Calculated properties

Formula	Space group	Functional	Result
Rb2NpIr3O12	No. 166	DFT (r2SCAN)	average Bader volume of Rb 28.7 Å^3; average Bader volume of Np 14.1 Å^3; average Bader volume of Ir 10.9 Å^3; average Bader volume of O 14.0 Å^3
SrCrPa2O8	Cmmm	r2SCAN shifted to the HSE06 gap	refractive index n_a at 589 nm 2.46; RI at 589 nm (along b) 2.03; refractive index at 589 nm for light polarized along c 2.36
Cu5Al	No. 65	DFT (r2SCAN)	nearest-neighbour Cu–Cu distance 2.53 angstrom; minimum copper–aluminum bond distance d_min 2.56 angstrom
C2H2AgN3	No. 2	r2SCAN+SOC	spin-orbit-induced spin splitting in the valence band 0.00 meV; valence-band spin-splitting coefficient α 0.00 eV Å; spin splitting of the conduction band 0.00 meV; conduction-band spin-splitting coefficient α 0.00 eV Å